formula, space group, method, result, experiment
tetragonal Cu1 Na1 Ni1 P2, "I-4m2, #119", DFT-r2SCAN, magnetization M 0.0 μB/atom, -
Mg4CuTl5, P4/m, DFT-PBEsol, volumetric mass density 8.47 g/cc; total DOS at the Fermi energy 0.40 per eV per atom, -
monoclinic Ge2 O7 Sr1 Zn2, "C2/c, #15", DFT-r2SCAN, volumetric mass density 4.89 g/cc; energy relative to the most stable decomposition products 18 meV/atom; cohesive energy 4.76 eV/atom, -
rhombohedral Ac1 Ga1 O3, "R-3c, #167", "a calculation of effective masses (r2SCAN on HSE06's structure, without spin-orbit coupling)", average effective mass of holes 1.31 m0; DOS effective mass of electrons mde 0.33 m0; electron effective mass in the lightest direction 0.31 m0; m*e along the heaviest axis 0.35 m0; splitting between the lowest and next conduction bands at the conduction band minimum 1.17 eV; hole DOS mass 6.76 m0, -
cubic perovskite CaPdH3, -, DFT-r2SCAN, volumetric mass density 4.90 g/cc; energy relative to the most stable decomposition products -35 meV/atom; cohesive energy 3.21 eV/atom; total DOS at the Fermi energy 0.12 per eV per atom, -
AgAl4, P-3m1, DFT-PBEsol, E_f 0.0 eV/atom, -
hexagonal silver chloride, "P63/mmc, #194", DFT-HSE06, calculated E_gap 2.4 eV, AgCl (phase not stated): band gap = 3.2 eV (50 K)
rhombohedral Ca1 S2 Sb2 Se2, "R-3m, #166", r2SCAN+rVV10, DOS effective mass of electrons mde 0.27 m0; electron effective mass in the lightest direction 0.19 m0; m*e along the heaviest axis 0.75 m0; splitting between the lowest and next conduction bands at the conduction band minimum 0.42 eV; hole DOS mass 0.44 m0; effective hole mass mh* along the direction of smallest mass 0.46 m0, -